Simulation summary

Calculations on Ag2Au6Ge [Cmmm] with r2SCAN meta-GGA yield a states at Fermi level with spin-orbit coupling of 0.32 per eV per atom.

Calculations on Pt$_{5}$Ag$_{2}$Zn [No. 139] with r2SCAN meta-GGA yield a states at Fermi level with spin-orbit coupling of 0.75 per eV per atom.

With r2SCAN meta-GGA, we obtain for Sr$_{2}$Cu$_{4}$AuAs$_{3}$ [No. 115] a states at Fermi level with spin-orbit coupling of 0.26 per eV per atom.

With r2SCAN+rVV10, we obtain for CaBi [No. 123] a states at Fermi level with spin-orbit coupling of 0.32 per eV per atom.

Calculations on Pd21Sn2P6 [Fm-3m] with r2SCAN meta-GGA yield a states at Fermi level with spin-orbit coupling of 0.21 per eV per atom.

Calculations on FeRhIrPt [No. 47] with r2SCAN meta-GGA yield a states at Fermi level with spin-orbit coupling of 0.70 per eV per atom and a cohesive energy with spin-orbit coupling of 5.52 eV/atom.

Calculations on TiTaMnRh [No. 99] with r2SCAN meta-GGA yield a states at Fermi level with spin-orbit coupling of 0.76 per eV per atom and a cohesive energy with spin-orbit coupling of 5.58 eV/atom.

With r2SCAN meta-GGA, we obtain for Nb$_{6}$NiIr [No. 200] a states at Fermi level with spin-orbit coupling of 0.73 per eV per atom and a cohesive energy with spin-orbit coupling of 6.42 eV/atom.

With r2SCAN meta-GGA, we obtain for AcAmN$_{2}$ [No. 166] a states at Fermi level with spin-orbit coupling of 0.83 per eV per atom.

With r2SCAN meta-GGA, we obtain for LaRhAuSi$_{2}$ [No. 119] a states at Fermi level with spin-orbit coupling of 0.64 per eV per atom.

Calculations on RbAu$_{4}$Ga$_{4}$ [No. 87] with r2SCAN meta-GGA yield a states at Fermi level with spin-orbit coupling of 0.17 per eV per atom.

Calculations on Cu2CrTe3 [C2/m] with r2SCAN meta-GGA yield a states at Fermi level with spin-orbit coupling of 0.34 per eV per atom.